Simulation summary

[HSE06+SOC] InGaO2 (R-3m), electrons: (S²σ/τ)_max at T = 300 K = 17 ×10¹⁰ W/(m K² s), (S²σ/τ)_max at T = 600 K = 57 ×10¹⁰ W/(m K² s), (S²σ/τ)_max at T = 900 K = 120 ×10¹⁰ W/(m K² s)
[DFT (r2SCAN)] Cr2MnSe3S (#8): average vibrational frequency of the manganese atoms = 138 cm^-1, average vibrational frequency of the chromium atoms = 222 cm^-1, average vibrational frequency of the selenium atoms = 153 cm^-1, average vibrational frequency of the sulfur atoms = 258 cm^-1